First-principles data

HSE predicts that TlCaCrCl6 (P-31c, #163) has a calculated energy band gap of 3.1 eV.

HSE gives SrNiSnGe2 (I4mm) a calculated energy band gap of 0.0 eV.

r²SCAN+rVV10 predicts that K2ScCl5 (Pnma, #62) has a calculated energy band gap of 4.1 eV.

r²SCAN predicts that W5Pt3 (Cmmm, #65) has a calculated energy band gap of 0.0 eV.

r²SCAN+rVV10 gives FrNaHgSe2 (Cmme, #67) a calculated energy band gap of 2.2 eV.

HSE gives Ca4Y3ScSe8 (R-3m, #166) a calculated energy band gap of 0.0 eV.

HSE gives KCuHfSe2S (Cmcm, #63) a calculated energy band gap of 1.3 eV.

r²SCAN+U predicts that NaLi2CoF6 (P1) has a calculated energy band gap of 2.7 eV.